Mn2Pd4GaSb (R-3m) by r2SCAN → elastic constant C$_{11}$ 209 GPa, elastic constant C$_{12}$ 117 GPa, elastic constant C$_{13}$ 93.6 GPa, elastic constant C$_{33}$ 206 GPa, elastic constant C$_{44}$ 23.3 GPa, elastic constant C$_{14}$ -29.7 GPa
NbPCl$_{10}$ (P$\bar{1}$, #2) by r2SCAN+rVV10 → elastic constant C$_{24}$ 0.4 GPa, elastic constant C$_{25}$ 0.5 GPa, elastic constant C$_{26}$ 0.0 GPa, elastic constant C$_{34}$ 0.0 GPa, elastic constant C$_{35}$ 1.3 GPa, elastic constant C$_{36}$ 1.3 GPa